First-principles data

GGA-PBEsol run on Ti₃Zn₂O₈ (space group R3̄m), (0001) surface plane, thickness t = 4.7 Å finished: ionization potential (IP) = 6.52 eV
LDA run on AgAuNi₂ (space group C2/m), (010) surface plane, thickness t = 8.3 Å finished: work function = 4.70 eV
GGA-PBEsol run on ZrHfSi₂O₈ (space group I4̄m2), silicon-site boron (B(Si)) (site 1 of 2), substituted fraction x = 1/6 finished: total spin moment per cell = 1 μ_B, maximum spin magnetic moment on a single atom = 0.175 μ_B
GGA-PBEsol run on tetragonal PdF₂, (100) surface plane, thickness t = 12.0 Å finished: work function = 6.72 eV